DFT results

reaction Al(CH3CH(CH2)CH3)(Cp)* → Al(CH3CH(CH2)CH3)* + (Cp)* on Al-terminated Al3Ti(110) by rev-vdW-DF2 (remark: this method missed its lab check; the saddle has no imaginary mode on a rigid slab) => forward activation barrier from the adsorbed reactant 0.22 eV
dissociation of adsorbed MoH₂ into adsorbed MoH and H on Mo/N-terminated β-Mo₂N(001) by optB88-vdW//rev-vdW-DF2 (remark: the same calculation in rev-vdW-DF2 missed its lab check) => forward activation barrier from the adsorbed reactant 0.75 eV
decomposition of Nb(N(CH₃)₂)4* to Nb(N(CH₃)₂)3* and N(CH₃)₂* on the silicon-terminated (101̄2) surface of NbSi₂ by RPBE//rev-vdW-DF2 => forward activation barrier from the adsorbed reactant 0.43 eV
reaction MoCpN* → MoN* + (Cp)* on Mo(110) by optB88-vdW//rev-vdW-DF2 (remark: the same calculation in rev-vdW-DF2 missed its lab check) => forward activation barrier from the adsorbed reactant 0.86 eV
reaction Pt(MeCp)(CH3)2* → Pt(CH3)2* + (MeCp)* on Pt(111) by optB88-vdW//rev-vdW-DF2 (remark: the same calculation in rev-vdW-DF2 missed its lab check) => forward activation barrier from the adsorbed reactant 0.27 eV
SiFI₂* dissociation to SiFI* and I* on C54-phase TiSi₂(131) with mixed Si/Ti termination (indexed with a < b < c) by r²SCAN+rVV10//rev-vdW-DF2 (remark: the same calculation in rev-vdW-DF2 missed its lab check; the barrier may be far too high, as the path may not begin at the reactant's lowest pose) => forward activation barrier from the adsorbed reactant 0.30 eV
elementary step NHNH* + * → NHN* + H* on Ir(211) by r²SCAN+rVV10//rev-vdW-DF2 (remark: the same calculation in rev-vdW-DF2 missed its lab check) => forward activation barrier from the adsorbed reactant 1.19 eV, TS energy vs. gas-phase reactant -2.11 eV
reaction Al(CH₃CH(CH₂)CH₃)Br₂* → AlBr₂* + CH₃CH(CH₂)CH₃* on Al/Sc-terminated Al₃Sc(111) by RPBE//rev-vdW-DF2 => forward activation barrier from the adsorbed reactant 1.05 eV, TS energy vs. gas-phase reactant 0.30 eV